DFT results

Task: estimate the DFT (r2SCAN) result for an In atom (bonded to 5 O; 2.59 Å from the defect) at interstitial H (charge +1; as a hydroxyl; nearest metals Zn at 2.5 Å, Ga at 2.5 Å, In at 2.6 Å, In at 3.4 Å and In at 3.4 Å) in am-InGaZnO₄ (remark: not checked against measurements; a learned potential made the glass; without the cell's charged background, about 0.2 eV higher per unit of positive charge; with the core hole its sign may differ).
Answer: initial-state In 1s binding-energy shift (relative to its element's mean in the defect-free film) 0.18 eV and initial-state In 1s binding-energy shift (relative to the same atom without the defect) 0.51 eV